Relaxed structures from a DFT study of the reaction Si-Si + HCl → Si-Cl + H-Si of one molecule with one Si-Si bond in amorphous SiOₓ with x = 1.5 (modelled as Si44O66)

They can include metastable forms, forms that only their symmetry keeps from distorting, and reference structures, such as a clean host or a free molecule. Many lattices were held, and may come from another functional. Learned potentials proposed many of the starting structures, and made any amorphous part.

A cell of the film with the gas or its products, at a minimum along the reaction's path (1 Cl, 1 H, 66 O and 44 Si atoms), relaxed in r2SCAN+rVV10:
112
Lattice="11.9118 0.0779 0.0449 0.0777 11.8658 0.1888 0.0449 0.1892 12.0088" pbc="T T T"
O 3.507 1.746 0.105
O 6.075 1.09 0.271
Si 9.901 3.213 0.26
O 6.199 8.778 0.348
O 3.355 4.82 0.38
O 8.684 4.232 0.716
H 1.635 8.894 0.819
O 9.832 6.624 1.048
Si 7.275 9.847 1.04
O 5.248 3.384 1.134
Si 8.429 5.788 1.13
O 1.582 6.493 1.145
Si 10.537 8.065 1.407
Si 6.401 11.862 1.647
Si 4.14 4.412 1.725
Si 0.981 7.902 1.709
Si 1.813 11.254 1.724
O 0.751 3.145 2.06
O 3.238 10.578 2.134
Si 11.067 2.886 2.21
Cl 11.937 10.525 2.317
O 7.41 0.618 2.541
O 1.622 0.68 2.463
O 4.829 5.612 2.56
O 7.811 5.985 2.626
O 9.752 8.713 2.701
O 3.132 3.843 2.846
O 10.845 1.432 2.921
Si 4.53 11.297 2.906
Si 8.188 9.142 3.082
O 10.481 4.018 3.243
O 1.54 8.053 3.24
O 4.011 0.853 3.404
Si 1.744 3.232 3.37
Si 2.426 1.094 3.834
Si 7.505 7.073 3.821
Si 8.053 0.148 3.981
O 4.903 10.22 4.087
Si 4.748 5.968 4.156
O 8.125 10.37 4.184
O 5.966 7.016 4.335
Si 10.219 0.934 4.356
O 0.928 4.094 4.492
O 3.314 6.602 4.563
Si 2.392 7.95 4.619
Si 11.221 4.419 4.653
O 11.003 6.009 4.774
O 5.024 4.721 5.142
O 8.448 6.713 5.101
O 7.154 0.844 5.18
O 11.219 11.634 5.235
Si 3.894 9.666 5.27
O 8.445 3.14 5.744
Si 9.944 6.848 5.653
O 10.524 8.367 5.672
Si 10.056 2.769 5.829
O 1.297 7.942 5.847
Si 2.452 11.505 5.876
O 3.862 2.541 5.952
Si 7.112 2.245 6.056
Si 5.173 3.498 6.183
O 4.871 9.044 6.439
Si 0.227 10.999 6.427
Si 11.881 8.757 6.523
Si 3.134 1.431 6.902
O 9.997 6.242 7.158
O 10.434 2.278 7.343
O 7.104 1.887 7.644
O 1.833 2.171 7.556
O 5.212 3.968 7.761
O 11.629 11.753 7.879
O 11.596 8.158 8.026
Si 5.234 9.052 8.016
O 4.222 1.107 8.078
O 8.957 0.206 8.157
Si 10.435 0.92 8.236
O 6.837 9.107 8.34
Si 10.424 7.108 8.464
O 4.492 10.359 8.607
Si 7.617 0.906 8.799
O 4.573 7.781 8.762
Si 1.778 2.894 9.003
O 9.083 7.827 8.97
O 0.464 3.818 9.067
O 3.078 3.817 9.235
Si 4.822 11.791 9.241
Si 4.676 4.022 9.292
O 6.426 11.868 9.436
O 10.99 6.135 9.593
Si 7.894 8.743 9.558
O 10.7 1.355 9.778
O 4.997 5.478 9.876
O 1.789 1.729 10.128
O 8.123 1.674 10.136
Si 11.868 4.957 10.225
Si 4.671 7.023 10.206
O 8.66 10.068 10.171
O 5.3 2.977 10.402
O 3.974 11.903 10.608
Si 9.534 1.467 10.941
O 1.264 5.48 10.877
O 3.246 7.183 10.994
Si 2.741 0.921 11.136
O 10.949 4.21 11.291
Si 6.605 7.762 11.287
Si 9.163 10.328 11.71
Si 2.361 6.114 11.845
O 9.657 11.877 11.884
Si 5.089 2.483 11.95
O 7.409 6.57 12.065
O 10.33 9.25 12.114
O 1.846 11.808 12.169

A cell of the film after the reaction (1 Cl, 1 H, 66 O and 44 Si atoms), relaxed in r2SCAN+rVV10:
112
Lattice="11.9118 0.0779 0.0449 0.0777 11.8658 0.1888 0.0449 0.1892 12.0088" pbc="T T T"
Si 9.864 3.203 0.246
O 10.242 9.032 0.21
O 1.829 0.491 0.35
Cl 0.983 9.752 0.344
O 6.155 1.302 0.361
O 3.156 4.984 0.444
O 6.174 8.85 0.352
O 8.658 4.263 0.633
O 5.327 3.718 1.015
O 1.833 7.143 1.026
Si 8.362 5.801 1.091
Si 7.249 9.91 1.058
O 9.756 6.646 1.163
Si 6.378 0.12 1.476
Si 10.489 8.072 1.536
Si 2.007 11.049 1.464
Si 4.029 4.453 1.689
O 3.545 10.561 1.67
O 0.671 2.907 1.897
Si 10.98 2.742 2.192
Si 0.746 7.282 2.231
O 7.48 0.648 2.587
O 4.578 5.652 2.619
O 7.666 5.933 2.56
O 3.109 3.556 2.679
H 0.539 5.908 2.736
O 9.728 8.829 2.781
Si 4.547 11.289 2.763
O 10.81 1.285 2.927
O 1.418 11.447 2.921
Si 8.124 9.14 3.114
O 3.692 0.722 3.167
Si 1.707 2.915 3.168
O 10.501 3.896 3.257
O 1.48 8.171 3.41
Si 2.128 0.685 3.715
Si 7.496 7.007 3.791
O 4.769 10.241 4.005
Si 4.695 5.989 4.198
O 7.977 10.33 4.247
Si 8.098 11.967 4.231
Si 10.209 0.79 4.382
O 0.978 3.777 4.371
O 5.974 6.968 4.359
Si 11.305 4.212 4.658
O 3.318 6.673 4.697
Si 2.39 8.01 4.766
O 11.113 5.787 4.939
O 8.541 6.572 4.967
O 4.983 4.687 5.094
O 7.119 0.819 5.22
O 11.198 11.465 5.232
Si 3.862 9.786 5.305
Si 9.98 6.682 5.667
O 10.585 8.194 5.665
Si 10.095 2.635 5.845
O 8.496 3.059 5.758
O 3.898 2.49 5.915
O 1.344 7.895 6.022
Si 2.383 11.543 5.997
Si 7.12 2.234 6.073
Si 5.18 3.483 6.138
O 4.935 9.3 6.451
Si 0.177 10.886 6.474
Si 11.863 8.648 6.599
Si 3.084 1.522 6.938
O 9.877 6.168 7.203
O 10.461 2.202 7.377
O 1.869 2.415 7.571
O 7.062 1.909 7.669
O 5.221 4.009 7.691
O 11.533 11.638 7.907
Si 5.245 9.224 8.037
O 4.138 1.171 8.141
O 11.526 8.046 8.086
O 8.875 0.201 8.171
Si 10.384 0.845 8.267
O 6.837 9.344 8.383
Si 10.288 7.063 8.498
O 4.659 7.854 8.653
O 4.415 10.425 8.748
Si 7.557 0.927 8.836
O 8.974 7.889 8.896
Si 1.84 3.125 9.028
O 0.574 4.112 9.124
Si 4.802 4.123 9.247
O 3.194 3.96 9.314
Si 4.726 11.884 9.345
O 6.336 11.957 9.524
Si 7.884 8.864 9.567
O 10.739 6.117 9.705
O 10.682 1.278 9.799
O 5.17 5.585 9.782
O 1.778 1.952 10.139
Si 4.729 7.101 10.101
O 8.118 1.657 10.169
O 8.739 10.114 10.216
O 5.551 3.121 10.321
Si 11.809 5.096 10.333
O 3.802 0.208 10.524
O 3.259 7.194 10.781
Si 9.53 1.448 10.963
O 1.038 5.829 11.068
Si 2.783 1.292 11.201
Si 6.594 7.861 11.268
O 11.022 4.156 11.356
Si 2.337 6.382 11.829
Si 9.173 10.34 11.782
Si 5.277 2.737 11.892
O 3.707 2.364 11.958
O 7.408 6.646 12.003
O 9.669 11.892 11.973
